Calculated properties

Task: estimate the harmonic transition-state theory on RPBE//rev-vdW-DF2 result for the dissociation of adsorbed H2O into adsorbed OH and H on CH2CHCH2-precovered Mo(110) (2.7 CH2CHCH2 per nm²) (simulation cell of 1.12 nm² in the surface plane).
Answer: log10 of the forward rate constant in s⁻¹ at 200 °C 9.7, log10 of the forward rate constant in s⁻¹ at 300 °C 10.1, log10 of the forward rate constant in s⁻¹ at 400 °C 10.5 and log10(k_rev/s⁻¹) at 300 °C, per site at unit coverages 0.1

Task: estimate the rev-vdW-DF2//r²SCAN+rVV10 result for the reaction EtOH → C2H5O* + H* (by C-H scission; EtOH = ethanol) on pristine Cu(111) (lateral cell area: 0.88 nm²) (remark: r2SCAN+rVV10 missed its lab check on barriers).
Answer: activation barrier relative to the adsorbed state 1.31 eV and transition-state energy relative to the separated reactants 0.85 eV